First-principles data

formula; symmetry; case; functional; remark; result
wolframite-type indium orthovanadate; -; -; PBEsol; doubtful; electron effective mass m* 2.44 m₀
VW2AlC2; P63/mmc, hexagonal; -; PET-OMat-S (machine-learned potential); -; "modulus of rigidity (Hill average) 122.8 GPa; E_Hill 315.1 GPa; C11 409.6 GPa; C12 152.8 GPa; C13 170.6 GPa; C33 369.9 GPa"
CrGaBr2F; P4/mmm, tetragonal; spins ferromagnetic; HSE06; -; maximum local spin moment 3.672 μ_B
cubic BaZrO3; Pm-3m; -2% biaxial strain in the (110) plane; HISS; -; electron effective mass m* 0.47 m₀
Fe3Co3Ni2; Fmmm, orthorhombic; -; SevenNet-l3i5 (machine-learned potential); -; "modulus of rigidity (Hill average) 80.52 GPa; E_Hill 216.4 GPa; Voigt-Reuss-Hill Poisson ratio ν_VRH 0.344; aggregate compressional wave velocity V_P 6.274 km s⁻¹; isotropic aggregate V_S 3.063 km s⁻¹; Debye temperature from elastic constants 458.3 K"
L12 TiCo3; Pm-3m; +1.5% uniaxial strain along [111], other dimensions held; EAM (force field); -; "E_strain 2.403 meV atom⁻¹; longitudinal stress in uniaxial tension (+) or compression (−) 3.983 GPa"
Co7Ag; Fmm2, orthorhombic; +3% biaxial strain in the (001) plane; MACE-MPA-0 (machine-learned potential); -; average volume per atom 12.2 Å³/atom
Zn2OCl2; Fddd, orthorhombic; +1% uniaxial strain along [001]; r2SCAN; -; "E_strain 0.563 meV atom⁻¹; longitudinal stress in uniaxial tension (+) or compression (−) 0.972 GPa"